Calculated properties

formula & space group & case & theory & remark & result \\
\hline
amorphous In-Ga-Zn oxide (In:Ga:Zn = 1:3:2) & - & O atom (bonded to 1 Ga and 2 Zn; 3.75 Å from the defect) at an O vacancy (charge 0; the missing O was bonded to 2 Ga and 1 Zn; nearest metals Ga at 1.7 Å, Ga at 1.7 Å, Zn at 2.8 Å, Ga at 3.2 Å and Ga at 3.3 Å) & HSE06 on r²SCAN geometries & such values missed their lab check; a learned potential made the glass & ¹⁷O quadrupolar coupling constant C_Q 5.27 MHz \\
the reaction CH3OH* → CH3O* + H* on Ru(0001) precovered with 1.3 dmpd per nm² & - & 1.59 nm² cell, dmpd: 2,4-dimethylpentadienyl & harmonic transition-state theory on rev-vdW-DF2 & this method missed its lab check on clean surfaces' barriers; any barrier to entering the layer is left out & log10 of the reactive sticking coefficient at 300 °C, neglecting site blocking by the layer -1.4 \\
Ni(CH$_3$)Cl* + H* → NiCl* + CH$_4$* on Ni(111) & - & - & rev-vdW-DF2 & the saddle is only one stage's, and another may be higher; DFT didn't follow the whole path & Ni–C distance in the transition state, breaking bond 1.97 angstrom; d(C–H) at the transition state for the incipient bond 1.62 angstrom; magnitude of the imaginary vibrational wavenumber at the saddle point, slab kept rigid 532 cm^-1; q$_{ads}$(TS), net Bader charge -0.23 e; ZPE correction to E$_a$,fwd 0.00 eV \\
initially bare TiN(100), then modified (N replaced by 3 Cl: 2.8 per nm²) & - & recoil ejection of TiCl from the surface, kick along the outward normal to the group TiCl as a whole with ligands that it shared with its neighbours, which has 1 Ti-N, 3 Ti-Cl and 1 Cl-Ti bonds to the surface and whose Ti lies 0.48 Å below the highest atom, 0.71 nm² cell at 0 K & r2SCAN & not checked against measurements & ΔE for removal of neutral TiCl to infinity (all atoms frozen) 7.78 eV \\
hexagonal GaN & - & iron interstitial (Fe$_{\mathrm{i}}$), q = +3, spin state 2S = 5 & PBEsol (partly with r²SCAN force constants) + T-matrix & not checked against measurements; the defect's scattering is probably a little low; a charged defect's resonance can depend on the cell's size; leaves out scattering by the defect's spin or reorientation & lowest resonance frequency in phonon scattering from the phase shifts, including broad resonances 3.0 THz \\
H-covered Si(001)-2×1, strained by +3.0% in its plane & - & neutral Pb atom on Si's site, 2.51 nm² cell & rev-vdW-DF2//r²SCAN+rVV10 & r2SCAN+rVV10 missed its lab check & segregation energy from the ninth to the top atomic layer, negative if favourable -0.05 eV; E(layer 2) − E(layer 9) -0.29 eV; E$_{seg}$, 9th → 3rd layer, between dimer rows (negative if favorable) -0.39 eV; ΔE$_{seg}$ (L9 → L3, sub-dimer-row site), <0 favourable 0.14 eV; E$_{seg}$(9→4), inter-row site, negative = favourable -0.26 eV; energy change on moving the atom from the ninth to the fourth layer, beneath a dimer row 0.20 eV \\
amorphous SiO$_2$ with 4.1 OH/nm² & - & band of the antisymmetric N-C stretch of CH2 bonded to C and N (mixed with the rock of CH3 bonded to C; rock of CH2 bonded to C and N; one mode per cell) at the reacting site after the step O-H* + SiMe3(NEt2) → O-SiMe2(NEt2)* + CH4, 1.5 nm² supercell & rev-vdW-DF2 & one small patch, and a learned potential made the glass; the product may have lower forms & average length of the stretching bonds 1.487 angstrom \\
cubic Al$_2$Au & Fm$\bar{3}$m & osmium diffusing by the vacancy mechanism, substitutional on the Al site, paired with V_Al & r2SCAN & not checked against measurements & solute–vacancy binding enthalpy at 0 K (positive when the pair is bound) 1.81 eV \\
additional tin atom in the amorphous Zr$_2$Al$_2$O$_7$ matrix & - & q = +3, E$_F$ = E$_g$/2 above the VBM, average of the lowest-energy sites of all cells & DD-PBE0 on r²SCAN geometries & not checked against measurements; a learned potential made the glass & solution energy relative to a free Sn atom -1.46 eV \\
Mn diffusion along the coincidence interface of Cu(111) with two sheets of graphene & - & matched at 12:13 surface cells, rotated by 16.1°, graphene strained by -1.5% and -1.5% & rev-vdW-DF2 & the same calculation in r2SCAN missed its lab check; an idealized interface & Q along [$\bar{1}$01] (formation + migration) 1.18 eV; Q along [1$\bar{2}$1] (formation + migration) 1.18 eV; activation energy difference relative to bulk diffusion, along the easiest direction -0.62 eV; lowest grain-boundary diffusion activation energy relative to bulk, including the segregation energy -0.61 eV \\
tetragonal-phase ZrO$_2$ with space group P42/nmc & - & ε$_{xx}$ = ε$_{yy}$ = 0% referred to the polar phase's (101) plane, this phase's own lowest-energy orientation & r²SCAN+rVV10 & this method missed its lab check & energy relative to the polar o-phase (Pca2_1) film 28.1 meV per formula unit \\
clean (10$\bar{1}$0) surface of AlN & - & C atom (bonded to 3 H and C; one of 2 alike) of intact adsorbed acetylacetone (enol), θ = 1.08 nm⁻² & r²SCAN ΔSCF on r²SCAN+rVV10 geometries & not checked against measurements; at best metastable, as a reacted form is lower & ΔBE(C 1s) relative to the C bonded to 3 H and C in gaseous acacH, average of 2 such atoms -0.96 eV; initial-state part of the C 1s shift (relative to C bonded to 3 H and C in gaseous Hacac, a mean over 2 such atoms) 0.13 eV; final-state (screening) part of the C 1s shift (relative to C bonded to 3 H and C in gaseous Hacac, a mean over 2 such atoms) -1.09 eV \\